Computed values

ZrTeS4 in P2/m by r2SCAN+D3(BJ) → formation energy -0.92 eV/atom
Pb4SnSTe4 in R-3m by PET-OMAD-S (machine-learned potential) → formation energy -0.38 eV/atom
V8CrTa in C2/m by DFT-PBEsol → density of states within about 0.2 eV of the Fermi level 1.467 states/eV per atom, shear modulus (Hill average) 44.76 GPa, Young's modulus (Hill average) 125.1 GPa, Poisson's ratio (Hill average) 0.397, longitudinal speed of sound in a polycrystal 5.722 km/s, transverse speed of sound in a polycrystal 2.361 km/s
Sc4SbTe3S in Cm by DFT-HSE06 → theoretical band gap 0.00 eV
FePt3Ni8 in P2/m, -3% biaxial strain in the (100) plane by EAM (force field) → energy relative to the unstrained cell 17.06 meV/atom, mean in-plane stress, positive in tension -8.184 GPa
ordered Sn0.5Ge0.5O2 in Cmmm, +2.4% (100) biaxial strain, out-of-plane dimension fixed by DFT-r2SCAN → electron effective mass 0.19 m_e
NaAgI6 in P-1 by DFT-r2SCAN → shear modulus (Hill average) 3.69 GPa, Young's modulus (Hill average) 9.47 GPa, Poisson's ratio (Hill average) 0.282, longitudinal speed of sound in a polycrystal 1.714 km/s, transverse speed of sound in a polycrystal 0.944 km/s
C12H16CdN2O8 in C2/m, at 1.5 GPa by HSE06+D3(BJ) → theoretical band gap 4.80 eV
HgPbMn2Te4 in C2/m by DFT-r2SCAN → density 7.626 g/cm³, mean distance to the nearest neighbour 2.949 Å, lattice constant a 14.72 Å, lattice constant b 4.225 Å, lattice constant c 7.283 Å, β of the conventional cell 98.78 °
Nb4Mo3Ru in Pmmm by PET-OMat-S (machine-learned potential) → bulk modulus 217 GPa
ordered Sn0.375Si0.625 in Pmm2 by GFN1-xTB (tight binding) → bulk modulus 75 GPa
ordered Cs0.5Rb0.5VN2 in F-43m, (001) in-plane biaxial strain of -2.4% by MS-PBEl → volume 18.0 Å³/atom